DFT results

formula & symmetry & case & method & remark & result \\
\hline
CuZr8 (001) & I4/mmm, #139 & film thickness 4.2 Å & PET-MAD-S 1.6 (machine-learned potential) & - & surface energy 1.47 J/m2 \\
Al6AsP5 & Cm, #8 & - & DFT (LDA) & - & volume 20.4 Å³/atom \\
Mo3NbS4Se4 & P-6m2, #187 & - & vdW-DF2 & - & elastic constant C33 41.31 GPa; elastic constant C44 6.67 GPa; Poisson's ratio (Hill average) 0.279 \\
HgCd2SSe2 (010) & Cmc21, #36 & film thickness 11.0 Å & sX-LDA & - & theoretical band gap 1.55 eV \\
SnLa2MgO6 (11-20) & R-3, #148 & film thickness 8.5 Å & MACE-MPA-0 (machine-learned potential) & - & surface energy 1.01 J/m2 \\
ordered GaP0.4As0.4Sb0.2 (100) & C2, #5 & film thickness 8.9 Å & DFT-PBEsol & - & mean distance to the nearest neighbour 2.428 Å; distance between the film's outermost nuclei 7.805 Å; shortest distance between two atoms 2.321 Å \\
ordered Y3Sc0.5In0.5N4 & P2/m, #10 & neutral V_Y defect (site 4 of 4), calculated in a cell of 32 atoms & DFT (r2SCAN) & - & mean outward shift of the defect site's first shell of neighbours 0.160 Å; largest shift of a host atom 0.161 Å \\
Au6Ag & P4/mmm & Ni substituting for Ag, 1 in 4 & r2SCAN+rVV10 & - & substitution energy 0.62 eV \\
SnPb2STe2 & I4/mmm, #139 & - & DFT-PBEsol & - & volume 30.5 Å³/atom \\
NiCo7 & Immm, #71 & - & DFT (r2SCAN) & - & volume 10.8 Å³/atom \\
Cu2PdSc4Mg (11-20) & R-3m, #166 & film thickness 9.3 Å & DFT-PBEsol & - & density of states within about 0.2 eV of the Fermi level 0.944 states/eV per atom \\
Mg2ZnS2Se & Cmc21 & (100) surface, 11.9 Å film & HISS & - & theoretical smallest direct gap 4.307 eV \\
AgPdF6 & P-1, #2 & O_F defect (site 1 of 6), 1/36 substitution & SOGGA & doubtful: it includes the strain energy of another functional's geometry & substitution energy 1.90 eV \\
FeLa3C3 (100) & Cmcm, #63 & film thickness 8.6 Å & hybrid DFT (HSE06) & doubtful: it includes the strain energy of another functional's geometry & surface energy 1.27 J/m2 \\
SbS & P-3m1, #164 & neutral Sb_S defect (site 3 of 3), 36-site supercell, μ_Sb at the Sb-rich limit & PET-OMat-S+D3(BJ) (machine-learned potential) & - & formation energy 0.91 eV \\
Pb4GeTe5 & I4, #79 & - & r2SCAN+rVV10 & - & formation energy -0.38 eV/atom \\